First-principles data

V_{Y}[0] in AsScSeY in R3m (vs. pure elements, 52 atoms/cell) was studied in DFT (PBEsol), where its energy of formation equals 2.90 eV.

Within DFT (PBEsol), the rutile-type CrO₂(100) surface (8.8 Å thick film) is found to have a specific surface energy of 1.15 J m-2.

Within DFT (PBEsol), V_{Sr}[0] in Ag₆As₂Sr in P4/mmm (vs. pure elements, 36 atoms/cell) (remark: doubtful) is found to have an energy of formation of 3.64 eV.

Within DFT (PBEsol), the (110) surface of Au4Ag3 in Immm (11.7 Å film) is found to have a specific surface energy of 1.02 J m-2.